{"formula": "substitutionally Sb-doped MgZnO₂ (Pmc21, 6.25% of Mg sites, 1.3×10²¹ cm⁻³)", "case": "ordered alloy host, neutral periodic dopants, undoped r2SCAN lattice kept, Wyckoff site symmetry m, no SOC", "xc": "HSE06 on r2SCAN geometries", "remark": "not checked against measurements; another form is close in energy, and other methods may prefer it", "spectral weight of the unfolded band at the Fermi surface [%]": 65, "relative Sb weight in the band's Fermi-surface states [%]": 16, "host band weight on the substitution site before doping (at the Fermi surface) [%]": 0.6}